DFT results

Task: estimate the GW (G₀W₀@HSE06) result for B4BiAsSb2 [No. 38].
Answer: calculated E_gap 1.11 eV

Q: What does mBEEF give for La3Cu2O7 [I4/mmm] (on the lattice of La3Pd2O7)?
A: The calculated E_gap is 0.00 eV.